First-principles data

1. dissociative (e,2e) ionization of gas-phase C3H8 to CH3⁺ and neutral C2H5, parent molecule: propane: ωB97M-V//ωB97X-D3(BJ) thermochemical threshold energy at 0 K 13.50 eV
2. Al2O3 (amorphous, 7.2 surface OH per nm²), intact adsorbed AlMe2(OiPr), areal coverage of 0.90 per square nanometer: r²SCAN on r²SCAN+rVV10 geometries (remark: one small patch, and a learned potential made the glass; the surface is metastable, as it has a lower form; a bond of the surface opens) shift of the vacuum level by the adsorbate (relative to the adsorbate-free surface) -0.13 eV
3. freestanding Ga2O3 membrane with (001) faces and 6 cation layers, taken from the β polymorph (C2/m), indexed using lattice parameters 12.2, 3.0 and 5.8 Å, 2×1 simulation cell, 4 H2O per 37 Å² added to each of the two surfaces: r²SCAN+rVV10 (remark: not checked against measurements) change from the bulk in the spacing between cation layers 1 and 2 (counted from the surface, mean of both faces) 0.2 %, change from the bulk in the spacing between cation layers 2 and 3 (counted from the surface, mean of both faces) 0.0 %, change from the bulk in the spacing between cation layers 3 and 4 (counted from the surface, mean of both faces) -0.1 %
4. ClF3 adsorbed at the bare (100) facet of TiN, coverage 0.86 per nm², reacted: split into Cl (on Ti) and 3 × F (on Ti), 3 Cl-F bonds opened: r²SCAN+rVV10 nonlocal dispersion term of the adsorption energy -0.22 eV
5. hafnium zirconate (space group No. 7), vacancy-vacancy pair (VO–VZr), polar orthorhombic phase, Hf and Zr in alternate (001) planes, charge -3, spin 1/2, on the O site with 1 Hf and 2 Zr at a mean 2.11 Å, about C1 symmetry, nucleus: O with 2 Hf at 2.13 to 2.22 Å and 2 Zr at 2.13 to 2.33 Å, 2.13 Å from the atom with the most spin: HSE06 net p spin on the atom (in its PAW sphere) 0.019 electrons
6. interstitial-type H defect near the interface of an orthorhombic Hf0.5Zr0.5O2(100) layer on non-crystalline SiO2, 0.9 Å into the amorphous SiO2 from interface 1, bonded to 1 O at charge +1, bonded to 1 Si at charge -1, Fermi level at the VBM of orthorhombic Hf0.5Zr0.5O2, against H2 molecules: HSE06 (remark: one site in one model; not checked against measurements) formation energy (charge +1) -3.75 eV, formation energy (charge -1) 4.33 eV
7. gas-phase dissociation GaH(NMe2)2⁻ → GaH(NMe2)⁻ + NMe2: ωB97M-V//ωB97X-D3(BJ) (remark: not checked against measurements; the ion is at best metastable) dissociation energy at 0 K 1.79 eV
8. O-covered Ru(0001) (1.0 O atoms per nm² on the terrace), etch step *RuO + *O → RuO2(g) (the Ru is an adatom, and takes O from the terrace), surface unit cell of 1.01 nm²: transition-state theory on r²SCAN+rVV10 (remark: not checked against measurements; a higher saddle may lie on the way; a structure isn't fully relaxed; the products lie above the transition state; the saddle may be that of another motion) log10 of the rate constant of crossing the barrier in s⁻¹ (25 °C) 4.9, log10 of the rate constant of crossing the barrier in s⁻¹ (250 °C) 8.7, log10 of the rate constant of crossing the barrier in s⁻¹ (600 °C) 10.8